Computed values

The ligand transfer F* + SiBr(CH3)3 → Br* + SiF(CH3)3, which hands Br to a top La atom (originally bonded to 9 F) on LaF<sub>3</sub>(0001) facet (simulation cell with a 1.33 nm² cross-section parallel to the surface) was studied in r2SCAN+rVV10, where its length of the new Br-La bond in the product equals 3.22 Å.